Calculated properties

Within r²SCAN+SOC, the (10-10) surface of SrRh$_2$ [P6$_3$/mmc] (14.0 Å thick) is found to have a mean density of states in a window of roughly ±0.2 eV centred on E$_F$ of 1.061 states/eV per atom.